Simulation summary

the gas-phase reaction TaBr4 → TaBr3 + Br was studied in a collision-limit estimate on ωB97M-V//PBE0-D3(BJ) with Lindemann falloff (remark: not checked against measurements; a ground state's spin is unsure), where its log10 of an upper bound on the rate constant in s⁻¹ (300 °C, in 100 Pa of N2) equals -15.8.

the nitrogen-on-oxygen substitutional defect in amorphous indium-gallium-zinc oxide (In:Ga:Zn molar ratio of 1:2:1) was studied in HSE06 (remark: a learned potential made the glass; not checked against measurements, and a related check on crystals missed; the sites that gave a value needn't be typical), where its standard deviation over sites of the reaction energy of filling the O vacancy (from ½N2, charge 0 when empty and -1 when filled, Fermi level at the conduction band minimum) equals 0.35 eV and its standard deviation over sites of the reaction energy of filling the O vacancy (from ½N2, charge +2 when empty and -1 when filled, Fermi level at the conduction band minimum) equals 0.59 eV.

the reaction NbI5(g) + Si2Cl6(g) + 11/2 H2(g) → NbSi2(s) + 6 HCl(g) + 5 HI(g) was studied in rev-vdW-DF2 (remark: this method missed its lab check, putting depositions too far uphill), where its electronic reaction energy equals 6.00 eV, its reaction free energy with each gas at 1 bar (200 °C) equals 3.30 eV, its reaction free energy with each gas at 1 bar (300 °C) equals 2.78 eV and its reaction free energy with each gas at 1 bar (400 °C) equals 2.26 eV.

Within TASK, Li2IrIn (F-43m) (remark: not checked against measurements) is found to have a product ρλ of resistivity and mean free path (constant mean free path) of 11.9 ×10⁻¹⁶ Ω m².

Within r2SCAN, fluorine interstitial (F_i) in low-density amorphous InGaZnO₄, density 5.24 g/cc (site of a twofold-coordinated fluoride anion at charge -1, F–Zn and F–In distances of 1.96 and 2.17 Å respectively, Fermi energy at the conduction band edge, with respect to ½F₂) (remark: a learned potential made the glass; not checked against measurements; one site in one model) is found to have a formation energy (charge -1) of -3.33 eV.

The band of the rock of CH3 bonded to Si (mixed with the Si-O stretch of OH bonded to Si; the highest in wavenumber of 3 such; 4 modes per cell) at the reacting site after the step O-H* + SiMe3(NMe2) → O-SiMe3* + HNMe2 on OH-functionalized 4H-SiC(0001) with one group per top-layer Si atom (in-plane cell area of 1.0 nm²) was studied in PBEsol (remark: not checked against measurements; an idealized termination; the product may have lower forms; rough, from few k-points), where its infrared intensity (per cell, summed over both in-plane directions) equals 330 km/mol.

A surface O atom (bonded to 2 Zr; level with the surface's top heavy atom; one of 3 alike) of bare monoclinic ZrO2(-111) was studied in r²SCAN+rVV10, where its bond length O-Zr equals 1.98 Å.

Within rev-vdW-DF2//r²SCAN+rVV10, the reaction PhCOOH → C7H5O2* + H* (by C-H scission; PhCOOH = benzoic acid) on pristine Mo(110) (A = 1.12 nm² per cell) (remark: r2SCAN+rVV10 missed its lab check on barriers) is found to have an activation barrier (from the adsorbed state) of 0.98 eV and a transition-state energy (relative to the separated reactants) of -2.80 eV.

Within a mean-field microkinetic model on r²SCAN+rVV10//rev-vdW-DF2 (worse than guessing on published processes), the CoCp(CO)2/Si₂Cl₆/H₂ thermal ALD process for CoSi on Co/Si-terminated CoSi(100) (doses: 10 Pa for 2 s then 100 Pa for 10 s then 100 Pa for 10 s, with 5 s purges) (remark: this model missed its lab check; growth from the precursor alone may be false; the model has no sink for the precursor's carbon, so any that stays limits growth; some by-products' volatility is assumed; the slab's lower magnetic state isn't used; no growth of CoSi, with solid C favoured; that may be false, as this functional puts deposition too far uphill; not yet steady) is found to have a net Co growth per cycle (100 °C) of 0.00 atoms/nm² and a net Si growth per cycle (100 °C) of 0.026 atoms/nm².

The band of the Si-C stretch of CH bonded to C and Si (mixed with the motion of the slab's own bonds; 2 modes per cell) at the reacting site after the step C2H2(g) → C2H2* (at the two atoms of one dimer (bare Si and bare Si)) on otherwise H-passivated Si(001)-(2×1) surface (in-plane cell area of 2.4 nm²) was studied in PBEsol (remark: not checked against measurements; the product may have lower forms; rough, from few k-points), where its infrared intensity (per cell, summed over both in-plane directions) equals 41 km/mol.

In_5 on α-cristobalite SiO₂(101) with 4.9 F/nm² (most stable cluster geometry obtained, surface reaction not included) was studied in r²SCAN+rVV10 (remark: this method missed its lab check; rests on an intact structure that is metastable against reacting with the surface), where its energy to split into adsorbed clusters of 3 and 2 atoms equals 2.23 eV.

An O atom (bonded to 1 In and 2 Ga; 2.83 Å from the defect) at interstitial H (charge +1; as a hydroxyl; nearest metals Ga at 2.4 Å, In at 2.7 Å, Ga at 3.0 Å, Ga at 3.0 Å and In at 3.1 Å) in amorphous In-Ga oxide (In:Ga = 1:1) was studied in r2SCAN (remark: not checked against measurements; a learned potential made the glass; without the cell's charged background, about 0.2 eV higher per unit of positive charge; with the core hole its sign may differ), where its initial-state O 1s binding-energy shift (relative to its element's mean in the defect-free film) equals -0.04 eV and its initial-state O 1s binding-energy shift (relative to the same atom without the defect) equals 0.17 eV.